hydroxylated rutile SnO$_2$(110) with 4.7 terminal OH and 4.7 bridging OH per nm², reaction O-ZnMe* + H2O → O-Zn(OH)* + CH4 (co-reactant's ligand exchange; following O-H* + ZnMe2 → O-ZnMe* + CH4; the grafted Zn is bonded to one O and one OH of the surface), 1.29 nm² supercell
functional: r2SCAN+rVV10
remark: sensitive to the slab's thickness
Bader charge of the reacting Zn atom at the transition state: 1.27 e
Bader charge of the reacting C atom at the transition state: -0.44 e
Bader charge of the reacting O atom at the transition state: -1.26 e
Bader charge of the reacting H atom at the transition state: 0.46 e

non-crystalline Al$_2$SiO$_5$, reaction Si-O + H2 → Si-H + H-O of one molecule with one Si-O bond, scission of one typical 1.64 Å bond, first shell of attacked Si: 4 O, of departing O: 1 Si + 2 Al, O-centered angles involving this bond 128° and 132°
functional: r2SCAN+rVV10
remark: this method missed its lab check on reaction energies; a learned potential made the glass; other bonds change too; the search is unsure in glasses with a metal
reaction energy relative to the gas-phase molecule and the pristine glass (negative = exothermic): 1.47 eV

zincite (ZnO), magnesium–vacancy complex (Mg$_{Zn}$–V$_{O}$), total magnetic moment 1 μB for q = +1 and 0 μB for q = 0
functional: HSE06 + one-dimensional multiphonon theory
remark: one charge is never the lowest (negative U); the pair isn't bound at some charges; near or past the s-wave limit, so it only shows fast capture; such values missed their lab check badly, and real capture can be far faster
direct multiphonon electron capture cross-section at 300 K, charge state +1: 4.2e-12 cm²
direct multiphonon electron capture cross-section at 150 K, charge state +1: 1e-11 cm²
direct multiphonon electron capture cross-section at 450 K, charge state +1: 2.4e-12 cm²
electron capture coefficient C$_n$ at 300 K by direct multiphonon capture, initial charge state +1: 0.00010 cm³/s
activation energy of the electron capture cross-section near 300 K, charge state +1: -0.04 eV

Co2PdTa4Se12 (C2/m), r2SCAN structure, axes b < a < c
functional: PBEsol + Boltzmann transport with a constant mean free path
remark: the same calculation in r2SCAN missed its lab check; without dispersion, so weakly bound layers or chains may lie too far apart; its Fermi surface is small, so slight doping could change this greatly; may not be converged; so anisotropic that a polycrystal's value can lie far from the mean; numerically unsure, as it hardly conducts in one direction
orientation-averaged normal Hall coefficient at 295 K (low field, negative for n-type conduction): -134 ×10⁻¹⁰ m³/C

gas-phase formation of TiH$_3$I and AlH$_2$I from TiH$_2$I$_2$ and AlH$_3$ via ligand exchange
functional: collision-limit rate theory on ωB97M-V//ωB97X-D3(BJ)
remark: not checked against measurements; no saddle was found, and the real rate may be far lower; the pair may be trapped as a complex
upper limit to log10 of the reaction efficiency k/k$_{coll}$ at 100 °C (high-pressure limit): -4.7
upper limit to log10 of the reaction efficiency k/k$_{coll}$ at 200 °C (high-pressure limit): -3.6
upper limit to log10 of the reaction efficiency k/k$_{coll}$ at 300 °C (high-pressure limit): -2.9
upper limit to log10 of the reaction efficiency k/k$_{coll}$ at 400 °C (high-pressure limit): -2.3

(Ti, C)-codoped zb-AlN (Ti on 2.08% of cation sites, C on 2.08% of anion sites), stress-free, Al$_{47}$TiCN$_{47}$ SQS supercell, one configuration
functional: r2SCAN+rVV10
remark: not checked against measurements
total energy relative to the wurtzite structure: 49.7 meV per formula unit

a shorted capacitor of polar (Pca21) Hf0.5Zr0.5O2 (001) between N-ended TiN(111) electrodes, 8 cation planes thick, ordered alloy, rock-salt TiN strained to fit the film, abrupt single-domain model, polarization counted from cubic fluorite, with 1 O removed for each outermost cation at its top interface, polarized toward the top interface
functional: TASK on r2SCAN+rVV10 geometries
remark: not checked against measurements; an electrode reconstructed
normal component of the electric field within the film (negative if directed against the polarisation): -5.5 MV/cm

reaction of the HF$_2$⁻ anion with GeH$_2$F–SiH$_3$ (model compound for SiGe) that cleaves the Ge–Si linkage in water, plus 3 explicit H2O, etchant conc. 1 M, proceeding directly with no adduct on a path other than the lowest found
functional: r2SCAN-D4/SMD//B3LYP-D4
remark: this method missed its lab check; ωB97M-V's barriers for Ge and SiGe are far above those from measured etch rates
Gibbs free energy barrier at 25 °C (largest rise from the reactants or any preceding minimum): 142.4 kJ/mol